Simulation summary

According to r²SCAN on HSE06 geometries, a hydrogen–zinc defect pair (Hᵢ–Zn_{Ga}) in zinc-blende gallium phosphide (F4̄3m) (q = -1, S = 1/2, approximate Cs symmetry) (remark: this charge is never the stable one) has a net spin on all the Ga atoms of 0.41 electrons, a net spin on all the H atoms of 0.20 electrons, a net spin on all the P atoms of 0.35 electrons and a net spin on all the Zn atoms of 0.03 electrons.